compound  system  method  remark  thermodynamically stable charge state for E<sub>F</sub> at the In<sub>0.5</sub>Ga<sub>0.5</sub>As valence band maximum [e]  q (E<sub>F</sub> at In<sub>0.5</sub>Ga<sub>0.5</sub>As CBM) [e]
a Ga dangling bond (backed by three As) with Si in place of the Ga near the interface of Al2O3 on In0.5Ga0.5As(110)  0.8 Å into the In0.5Ga0.5As from interface 2, the lower (110) face of In0.5Ga0.5As against Al2O3  TASK  one site in one model; shallow levels aren't counted  1  0.00